Computed values

Calculations on a (010) film of Sc3Sb2Te (about 12 Å thick ({110} on the underlying cubic axes), with Nb for the outermost Sb) with rVV10 yield a calculated band gap of 0.00 eV. Calculations on a hafnium-on-titanium substitution (HfTi) (site 1 of 2) in SnTi4C2Se (P-6m2) (1 in 16) with HSE06 hybrid DFT yield a mean density of states in a window of roughly ±0.4 eV centred on EF of 0.337 states/eV per atom. Calculations on AlIn3Sb4 (Fmm2) with PBEsol+D3 yield a mean atomic volume of 33.0 A^3/atom. With r2SCAN meta-GGA, we obtain for a sulfur-on-iodine substitution (SI) in CsH2I (Pmmn) (1 in 8) a M_tot per cell of 1 μ_B and a largest local magnetic moment (spin contribution) of 0.515 μ_B.